Computed values

Task: estimate the r2SCAN result for Mg3Au4Sn [Im-3m].
Answer: enthalpy of formation -0.43 eV/atom

Q: What does r2SCAN give for Cd6TiO8 [Fm-3m, #225]?
A: The enthalpy of formation is -1.64 eV/atom.

Q: What does PBEsol give for yttrium fluoroselenide [P4/nmm, #129]?
A: The enthalpy of formation is -2.45 eV/atom.

Task: estimate the r²SCAN+D3(BJ) result for As2Sb2SeSTe4 [P2/m, #10].
Answer: enthalpy of formation -0.12 eV/atom